Calculated properties

crystal  space group  case  functional  remark  result
tetragonal YNbO4  I41/a  (001) surface, 13.6 Å film  SCAN+rVV10  doubtful: it includes the strain energy of another functional's geometry  surface energy σ 1.19 J/m^2
MgNi2H3  Cmce  (110) surface, 4.0 Å film  PBEsol  -  vacuum work function 3.50 eV
VW4Si10(001) slab  Fmmm  11.3 Å film  N12  -  vacuum work function 4.09 eV
W2Mo2NbCrC6  Cm  -  HSE06  -  mean atomic volume 10.1 Å^3/atom
TiPtS4  P-3m1  -  r2SCAN  -  DOS near EF (about ±0.4 eV) 0.145 states/eV per atom
SrPdNiZn  R3m  neutral zinc-on-palladium antisite (ZnPd), 32-atom cell  r2SCAN  -  DOS near EF (about ±0.4 eV) 0.490 states/eV per atom
Ta2VO6  C2/m  neutral Ta vacancy, 36-atom cell  r2SCAN  -  net spin magnetic moment per cell 7 μB; maximum local spin moment 1.601 μB
magnesium iodide  R-3m  2D form, 1 layer  LDA  -  ionization potential 6.84 eV
Hf4Se7Te  P3m1  neutral Hf vacancy (site 4 of 4), 36-atom cell, from the pure elements  optB88-vdW  doubtful: it includes the strain energy of another functional's geometry  formation energy E_f 7.04 eV
La2ScZrAs4  P2/m  neutral missing zirconium atom (VZr), 32-atom cell  PBEsol  -  DOS near EF (about ±0.4 eV) 0.296 states/eV per atom
Pb6Se5Te  C2/m  -  PET-OMat-S (machine-learned potential)  -  Voigt–Reuss–Hill shear modulus 21.56 GPa; VRH-averaged elastic modulus E 55.41 GPa; VRH Poisson's ratio 0.285; polycrystalline longitudinal sound velocity 3.011 km s⁻¹; aggregate shear-wave velocity VS 1.651 km s⁻¹; Debye temperature from elastic constants 174.7 K
Zr2TiO6  P42/mnm  (001) surface, 14.1 Å film  HSE06  -  surface energy σ 1.98 J/m^2
Ba2AgB2O6  C2/m  -  PBEsol  -  DOS near EF (about ±0.4 eV) 0.113 states/eV per atom
BaPdS2(110) slab  Cmcm  17.0 Å film  HSE06  -  calculated band gap 1.58 eV
Pd4Ag3  -  slab cut parallel to the (101) plane, about 8 Å thick ({771} on the underlying cubic axes), with Mg for the outermost Ag  HSE06  -  DOS near EF (about ±0.2 eV) 0.408 states/eV per atom
LaYScAlO6  R3  -  r2SCAN0  doubtful: it includes the strain energy of another functional's geometry  excess enthalpy over a mechanical mixture of R3 LaSc2AlO6 and R3 LaY2AlO6 58.02 meV/atom
SrSiV2O8  P-3  neutral copper interstitial (Cu_i), 36-atom cell  r2SCAN  -  net spin magnetic moment per cell 1 μB
La3NOS2  C2/m  -  vdW-DF  -  electron effective mass m* 1.08 m0
MoFe2Pt3(110) slab  P4/mmm  7.6 Å film  r2SCAN  -  surface energy σ 2.47 J/m^2
Ba6GaSb2  P-62m  -  PBEsol  -  mean atomic volume 40.1 Å^3/atom
CoAg2Al2(110) slab  I4mm  14.6 Å film  optB88-vdW  -  DOS near EF (about ±0.2 eV) 0.543 states/eV per atom; spin polarization near EF -17.92 %; maximum local spin moment 0.999 μB
BaRhBiO6  P312  -  BEEF-vdW  -  calculated band gap 0.00 eV
Nb8Al  Fmmm  neutral niobium-on-aluminum antisite (NbAl), 36-atom cell, Al-rich  PET-OMAD-S (machine-learned potential)  -  formation energy E_f 0.02 eV
TiV2(110) slab  I4/mmm  6.4 Å film  HSEsol  -  vacuum work function 4.84 eV
PtNiAl3  P3m1  cobalt on the platinum site (CoPt), 1 in 6  PET-OMat-S (machine-learned potential)  -  substitutional energy 1.30 eV
Pd2NiAu(110) slab  P4/mmm  3.9 Å film  HSE06  doubtful: it includes the strain energy of another functional's geometry  surface energy σ 1.29 J/m^2
Ca2LaNbO6  Pc  -  HSE06  -  calculated largest spacing between adjacent energy levels near the Fermi level 5.176 eV; calculated ε(lowest unoccupied) − ε(highest occupied) 5.176 eV
Y3ZrIr8  Cm  neutral Y vacancy (next to 12 Ir, 1 Y and 3 Zr), 36-atom cell, from the pure elements  r2SCAN+SOC  doubtful: it includes the strain energy of another functional's geometry  formation energy E_f 3.36 eV
La3InO6  Cmc2_1  lead on the indium site (PbIn), 1 in 4  r2SCAN+rVV10  -  substitutional energy 2.14 eV
Ca4In2O(001) slab  I4_1/amd  20.5 Å film  HISS  doubtful: it includes the strain energy of another functional's geometry  surface energy σ 0.80 J/m^2
ScGa2AlO6(001) slab  C2/c  7.7 Å film  LDA  -  ionization potential 6.77 eV
Ru2Rh2NiAl5  P4mm  -  PET-OMat-S (machine-learned potential)  -  mean atomic volume 13.3 Å^3/atom